With EAM (force field), we obtain for Al10CoTa (R-3, No. 148) (-1.6% biaxial strain in the (0001) plane) (remark: doubtful: it relaxed to a cell whose proportions differ from the given one's by over 8%) a cell volume per atom of 16.0 A^3/atom.

With PET-OMat-S (machine-learned potential), we obtain for AlFeBi2O6 (R3, No. 146) (remark: not the ground state) a cell volume per atom of 12.1 A^3/atom.

Calculations on La2NCl3 (Ibam) with GGA-PBEsol yield a cell volume per atom of 23.6 A^3/atom.

With MACE-MPA-0 (machine-learned potential), we obtain for Ni8CAs (P4/mmm, No. 123) a cell volume per atom of 13.0 A^3/atom.